Simulation summary

InGa5P6 (Cm), +1.2% shear strain between [100] and [001] / DFT (PBE) / avg. NN distance r$_{NN}$: 2.394 angstrom / shortest center-to-vertex distance in the In coordination polyhedron: 2.512 angstrom / longest In bond length in the first coordination shell: 2.549 angstrom
tetragonal GeInSbS$_4$ (I-4m2, no. 119), at the lattice parameters of GeBiSbS$_4$ / DFT (PBEsol) / avg. NN distance r$_{NN}$: 2.631 angstrom / mean bond length between the In site and its 6 nearest neighbours: 2.685 angstrom
MgScLuGe2 (Cmmm), on the lattice of MgCeLuGe2 / DFT (PBEsol) / avg. NN distance r$_{NN}$: 2.749 angstrom / mean bond length between the Sc site and its 15 nearest neighbours: 3.338 angstrom
orthorhombic In$_2$GaSb$_3$ (Imm2, no. 44), uniaxially strained by +1.6% along [010], zero transverse strain / DFT (PBEsol) / avg. NN distance r$_{NN}$: 2.718 angstrom / shortest center-to-vertex distance in the Sb coordination polyhedron: 2.667 angstrom / longest Sb bond length in the first coordination shell: 2.832 angstrom